{"formula": "hexagonal Ni7V", "sg": "No. 187", "xc": "r²SCAN", "Hill-averaged shear modulus GH [GPa]": 86.75, "Hill-averaged Young's modulus [GPa]": 231.7, "C11 [GPa]": 367.8, "C12 [GPa]": 185.2, "C13 [GPa]": 147.2, "C33 [GPa]": 418.2}
{"formula": "BeCd3SeTe3", "sg": "Amm2", "xc": "MACE-MPA-0+D3(BJ) (machine-learned potential)", "Hill-averaged shear modulus GH [GPa]": 14.84, "Hill-averaged Young's modulus [GPa]": 40.50, "Poisson's ratio (Hill)": 0.365, "longitudinal acoustic velocity (polycrystalline average) [km s⁻¹]": 3.517, "aggregate shear-wave velocity VS [km s⁻¹]": 1.624, "elastic Debye temperature θD [K]": 175.7}
{"formula": "tetragonal AlTlAgLiS4", "sg": "No. 82", "xc": "PET-OMat-S (machine-learned potential)", "Hill-averaged shear modulus GH [GPa]": 18.15, "Hill-averaged Young's modulus [GPa]": 47.94, "C11 [GPa]": 59.37, "C12 [GPa]": 36.50, "C13 [GPa]": 37.40, "C33 [GPa]": 59.11}
{"formula": "tetragonal ScCs2Br5", "sg": "No. 123", "case": "on the lattice of Cs2ScCl5", "xc": "PET-OMAD-S (machine-learned potential)", "Hill-averaged shear modulus GH [GPa]": 10.88, "Hill-averaged Young's modulus [GPa]": 28.16, "C11 [GPa]": 36.81, "C12 [GPa]": 7.28, "C13 [GPa]": 12.93, "C33 [GPa]": 82.46}
{"formula": "tetragonal SnMn2Se4", "sg": "No. 121", "case": "on the lattice of Mn2GeSe4", "xc": "r²SCAN", "remark": "doubtful: it relaxed to a cell whose proportions differ from the given one's by over 8%", "Hill-averaged shear modulus GH [GPa]": 12.19, "Hill-averaged Young's modulus [GPa]": 32.69, "maximum atom-resolved spin moment [Bohr magnetons]": 4.315, "Poisson's ratio (Hill)": 0.341, "longitudinal acoustic velocity (polycrystalline average) [km s⁻¹]": 3.211}
{"formula": "trigonal FeAcO6I", "sg": "No. 149", "xc": "SevenNet-0 (machine-learned potential)", "Hill-averaged shear modulus GH [GPa]": 38.60, "Hill-averaged Young's modulus [GPa]": 103.1, "C11 [GPa]": 169.5, "C12 [GPa]": 96.91, "C13 [GPa]": 71.98, "C33 [GPa]": 134.7}
{"formula": "CdGeAs2", "sg": "Amm2", "xc": "PET-OMAD-S (machine-learned potential)", "Hill-averaged shear modulus GH [GPa]": 14.97, "Hill-averaged Young's modulus [GPa]": 41.11, "Poisson's ratio (Hill)": 0.373, "longitudinal acoustic velocity (polycrystalline average) [km s⁻¹]": 3.689, "aggregate shear-wave velocity VS [km s⁻¹]": 1.660, "elastic Debye temperature θD [K]": 189.2, "observed": "CdGeAs2 (I-42d): shear modulus = 28 GPa, Young's modulus = 74 GPa, Poisson's ratio = 0.32, longitudinal speed of sound = 3.78 km/s, Debye temperature = 253 K (single crystal)"}
{"formula": "GaInAl2N4", "sg": "C2/m", "xc": "PBEsol", "Hill-averaged shear modulus GH [GPa]": 146.7, "Hill-averaged Young's modulus [GPa]": 361.8, "Poisson's ratio (Hill)": 0.233, "longitudinal acoustic velocity (polycrystalline average) [km s⁻¹]": 8.168, "aggregate shear-wave velocity VS [km s⁻¹]": 4.821}
{"formula": "tetragonal Sn4AgPd", "sg": "No. 123", "xc": "PET-OMAD-S (machine-learned potential)", "Hill-averaged shear modulus GH [GPa]": 8.68, "Hill-averaged Young's modulus [GPa]": 25.02, "C11 [GPa]": 82.28, "C12 [GPa]": 72.12, "C13 [GPa]": 58.41, "C33 [GPa]": 89.58}
{"formula": "tetragonal PbCdRb2Te4", "sg": "No. 121", "xc": "BEEF-vdW", "Hill-averaged shear modulus GH [GPa]": 7.35, "Hill-averaged Young's modulus [GPa]": 18.85, "C11 [GPa]": 24.84, "C12 [GPa]": 9.17, "C13 [GPa]": 6.53, "C33 [GPa]": 36.27}
{"formula": "tetragonal TaHf2Si2", "sg": "No. 127", "xc": "PET-OMat-S (machine-learned potential)", "Hill-averaged shear modulus GH [GPa]": 105.5, "Hill-averaged Young's modulus [GPa]": 261.2, "C11 [GPa]": 324.0, "C12 [GPa]": 100.1, "C13 [GPa]": 107.2, "C33 [GPa]": 233.1}
{"formula": "orthorhombic Ga3Co4V", "sg": "No. 65", "case": "Cmmm order with 42% unlike pairs", "xc": "PET-OMat-S (machine-learned potential)", "Hill-averaged shear modulus GH [GPa]": 63.83, "Hill-averaged Young's modulus [GPa]": 169.9, "frequency of the highest optical mode at Γ in the computed cell [1/cm]": 299.1, "energy relative to the ordered I4/mmm structure [meV atom⁻¹]": 8.247, "Poisson's ratio (Hill)": 0.331, "longitudinal acoustic velocity (polycrystalline average) [km s⁻¹]": 5.432}
{"formula": "cubic Rh7Ir", "sg": "No. 225", "xc": "PET-MAD-S 1.6 (machine-learned potential)", "Hill-averaged shear modulus GH [GPa]": 156.3, "Hill-averaged Young's modulus [GPa]": 388.7, "C11 [GPa]": 411.4, "C12 [GPa]": 172.6, "C44 [GPa]": 187.2, "Poisson's ratio (Hill)": 0.243}
{"formula": "monoclinic AlGa2SbSe3", "sg": "No. 8", "xc": "PET-MAD-S 1.6 (machine-learned potential)", "Hill-averaged shear modulus GH [GPa]": 19.33, "Hill-averaged Young's modulus [GPa]": 48.34, "Poisson's ratio (Hill)": 0.250, "longitudinal acoustic velocity (polycrystalline average) [km s⁻¹]": 3.560, "aggregate shear-wave velocity VS [km s⁻¹]": 2.055, "elastic Debye temperature θD [K]": 225.8}
{"formula": "monoclinic KBrI6", "sg": "No. 12", "xc": "SevenNet-l3i5+D3(BJ) (machine-learned potential)", "Hill-averaged shear modulus GH [GPa]": 3.93, "Hill-averaged Young's modulus [GPa]": 10.65, "Poisson's ratio (Hill)": 0.355, "longitudinal acoustic velocity (polycrystalline average) [km s⁻¹]": 2.061, "aggregate shear-wave velocity VS [km s⁻¹]": 0.977, "elastic Debye temperature θD [K]": 92.45}
{"formula": "cubic Pd3Ir", "sg": "No. 221", "case": "on the lattice of IrRh3", "xc": "r²SCAN", "Hill-averaged shear modulus GH [GPa]": 113.7, "Hill-averaged Young's modulus [GPa]": 304.3, "C11 [GPa]": 409.6, "C12 [GPa]": 265.3, "C44 [GPa]": 154.2, "Poisson's ratio (Hill)": 0.338}